r2SCAN0 gives GaSiO$_{3}$ in #162 (remark: without LO-TO splitting) a highest phonon wavenumber at q = 0 (without LO–TO splitting) of 865 cm^-1. r2SCAN meta-GGA predicts that Sr$_{3}$Fe$_{2}$O$_{5}$ (strontium iron oxide) in #71 (remark: without LO-TO splitting) has a highest phonon wavenumber at q = 0 (without LO–TO splitting) of 555 cm^-1.